zirconium gallium carbide Zr5Ga2C3 [R-3m], (0001) face, top layer Zr, then C and, on the other side, top layer Ga, then Zr and C / r2SCAN / average surface energy: 2.04 J/m² / half the trace of the mean surface stress tensor (tensile positive): 2.2 N/m
scandium nickel silicide Sc3Ni2Si4 [Pnma], (001) face, top layer Si (out of NiSi), then Sc, Ni, Sc, Sc, Si, Si, Si, Si, Sc, Sc, Ni, Sc, Si, NiSi, NiSi, Si, Sc, Ni, Sc, Sc, Si, Si, Si, Si, Sc, Sc, Ni, Sc, Si, NiSi and Ni (out of NiSi) and, on the other side, top layer Si, then Ni (out of NiSi) and NiSi / r2SCAN / average surface energy: 1.88 J/m² / half the trace of the mean surface stress tensor (tensile positive): -0.4 N/m
manganese vanadium oxide MnV5O12 [C2], (001) face, top layer a half-occupied layer of O, then O and O and, on the other side, top layer a half-occupied layer of O, then O and MnV2O2 / r2SCAN / average surface energy: 1.04 J/m² / half the trace of the mean surface stress tensor (tensile positive): 1.0 N/m
SmCuP2 [I4/mmm], (105) surface, ending in P over Cu and, on the other side, ending in Cu over P / r2SCAN / average surface energy: 1.04 J/m² / half the trace of the mean surface stress tensor (tensile positive): 1.0 N/m
intermetallic LaRhSn (11-20) [P-62m], top layer Sn, then 2 La and, on the other side, top layer 2 Sn, then 3 Rh / r2SCAN / average surface energy: 1.12 J/m² / half the trace of the mean surface stress tensor (tensile positive): 1.3 N/m
intermetallic HoAgSn (10-12) [P63mc], top layer Ag, then Sn and 2 Ho and, on the other side, top layer Sn, then Ag and 2 Ho / r2SCAN / average surface energy: 1.16 J/m² / half the trace of the mean surface stress tensor (tensile positive): 1.0 N/m
PdSi2 [Cmce], (100) surface, ending in half a plane of Pd over 2 Si / r2SCAN / average surface energy: 1.06 J/m² / half the trace of the mean surface stress tensor (tensile positive): 2.2 N/m
Hf8C5N3 (01-12) [R-3m], top layer Hf4C2N2, then Hf4C3N and, on the other side, top layer Hf4C3N, then Hf4C2N2 / r2SCAN / average surface energy: 1.80 J/m² / half the trace of the mean surface stress tensor (tensile positive): 3.2 N/m
Heusler ScNi2Sn (100), top layer 2 Ni, then ScSn and, on the other side, top layer ScSn, then 2 Ni / r2SCAN / average surface energy: 1.74 J/m² / half the trace of the mean surface stress tensor (tensile positive): 1.8 N/m
intermetallic Sr4YIn5 (100) [P4/mmm], top layer In (out of 5 In), then Sr4Y and, on the other side, top layer 4 In (out of 5 In), then Sr4Y / r2SCAN / average surface energy: 0.90 J/m² / half the trace of the mean surface stress tensor (tensile positive): 0.2 N/m
YAuSn [P63mc], (0001) surface, ending in Y over Au and, on the other side, ending in Sn over Au / r2SCAN / average surface energy: 1.27 J/m² / half the trace of the mean surface stress tensor (tensile positive): 0.2 N/m
ErOs2 [P63/mmc], (10-11) surface, ending in Os over ErOs and, on the other side, ending in ErOs over Er / r2SCAN / average surface energy: 2.42 J/m² / half the trace of the mean surface stress tensor (tensile positive): 3.0 N/m
W3MoS8 [P-6m2], (0001) surface, ending in S over W, S, S, W, S, S and Mo and, on the other side, ending in S over W, S, S and Mo / r2SCAN+rVV10 / average surface energy: 0.20 J/m² / cleavage energy E_cl: 24.7 meV Å⁻² / half the trace of the mean surface stress tensor (tensile positive): 0.0 N/m
MgZnSeS (10-14) [R3m], top layer Zn, then SeS and, on the other side, top layer Mg, then SeS / r2SCAN / average surface energy: 0.70 J/m² / E_SS − E_V (filled surface states): 0.34 eV / half the trace of the mean surface stress tensor (tensile positive): 0.4 N/m
nickel silicide Ni7Si8 [P2/m], (001) face, top layer Si, then 2 Ni and, on the other side, top layer Si, then Ni, Ni, Si, Si and Ni / r2SCAN / average surface energy: 1.62 J/m² / half the trace of the mean surface stress tensor (tensile positive): -0.6 N/m
palladium silver phosphide Pd5AgP [P4/mmm], (101) face, top layer Pd, then Pd and Pd and, on the other side, top layer Pd, then Pd and AgP / r2SCAN / average surface energy: 1.43 J/m² / half the trace of the mean surface stress tensor (tensile positive): 1.6 N/m
Sr2ScGeSe5 (001) [Cmc21], top layer Sr, then Se and, on the other side, top layer Se, then Sr, Se and Ge / r2SCAN+rVV10 / average surface energy: 0.73 J/m² / half the trace of the mean surface stress tensor (tensile positive): 0.3 N/m
Zr5MnZn4 [P4/mmm], (001) surface, ending in Zn over Zr, Zn, Zr, Zn, Zr and Zn and, on the other side, ending in Zr over Mn / r2SCAN / average surface energy: 1.67 J/m² / half the trace of the mean surface stress tensor (tensile positive): 2.2 N/m
yttrium molybdenum carbide Y2Mo2C3 [C2/m], (100) face, top layer C, then Y and, on the other side, top layer Y, then Mo / r2SCAN / average surface energy: 2.39 J/m² / half the trace of the mean surface stress tensor (tensile positive): 0.0 N/m
lanthanum scandium antimonide LaScSb [I4/mmm], (101) face, top layer a half-occupied layer of La, then Sc and, on the other side, top layer a half-occupied layer of La, then Sb / r2SCAN+rVV10 / average surface energy: 1.24 J/m² / half the trace of the mean surface stress tensor (tensile positive): 1.3 N/m
intermetallic Sc4Ir3Zn (0001) [R-3m], top layer Zn, then Sc and, on the other side, top layer Sc, then Ir and Sc / r2SCAN / average surface energy: 1.62 J/m² / half the trace of the mean surface stress tensor (tensile positive): 1.6 N/m
magnesium cadmium zinc selenide MgCd2ZnSe4 [I-4], (110) face, top layer CdZnSe2, then Se and, on the other side, top layer Se, then MgCd / r2SCAN+rVV10 / average surface energy: 0.53 J/m² / half the trace of the mean surface stress tensor (tensile positive): 0.3 N/m
nickel vanadium sulfide NiV4S8 [C2/m], (31-2) face, top layer S, then S and 2 V and, on the other side, top layer S, then S and V / r2SCAN / average surface energy: 0.41 J/m² / half the trace of the mean surface stress tensor (tensile positive): 1.2 N/m
Ag2Te3S (001) [Cc], top layer a half-occupied layer of Te, then Te and S and, on the other side, top layer a half-occupied layer of Te, then Ag / r2SCAN+rVV10 / average surface energy: 0.45 J/m² / half the trace of the mean surface stress tensor (tensile positive): 0.2 N/m
BaCr10S16 [P-1], (010) surface, ending in 2 S over 2 Cr and, on the other side, ending in 2 S over BaCr2 / r2SCAN / average surface energy: 0.91 J/m² / E_SS − E_V (filled surface states): 0.67 eV / half the trace of the mean surface stress tensor (tensile positive): 0.5 N/m
CsCl-type LaAg (100) [Pm-3m], top layer La, then Ag and, on the other side, top layer Ag, then La / r2SCAN / average surface energy: 1.04 J/m² / half the trace of the mean surface stress tensor (tensile positive): 0.5 N/m
Zn5Te4S [Imm2], (152) surface, ending in Zn over Zn3Te4S / r2SCAN+rVV10 / average surface energy: 0.45 J/m² / half the trace of the mean surface stress tensor (tensile positive): 0.3 N/m
intermetallic SrCa3Mg8 (01-12) [R3m], top layer SrCa, then 2 Mg and, on the other side, top layer 6 Mg, then 2 Ca / r2SCAN / average surface energy: 0.73 J/m² / half the trace of the mean surface stress tensor (tensile positive): 0.3 N/m
intermetallic CaBe13 (111) [Fm-3c], top layer 3 Be, then Be and, on the other side, top layer 3 Be, then Ca / r2SCAN / average surface energy: 2.43 J/m² / half the trace of the mean surface stress tensor (tensile positive): 0.9 N/m
hafnium ruthenium antimonide Hf2Ru3Sb2 [R3m], (10-11) face, top layer Sb, then Ru, Hf, Ru, Sb and Ru and, on the other side, top layer Hf, then Ru, Sb, Ru, Hf and Ru / r2SCAN / average surface energy: 2.01 J/m² / half the trace of the mean surface stress tensor (tensile positive): 1.8 N/m
SmRh3C [Pm-3m], (100) surface, ending in SmRh over Rh2C and, on the other side, ending in Rh2C over SmRh / r2SCAN / average surface energy: 1.79 J/m² / half the trace of the mean surface stress tensor (tensile positive): 3.5 N/m
MgZr2C [P63/mmc], (0001) surface, ending in Zr over C and, on the other side, ending in Mg over Zr / r2SCAN / average surface energy: 1.05 J/m² / half the trace of the mean surface stress tensor (tensile positive): 0.7 N/m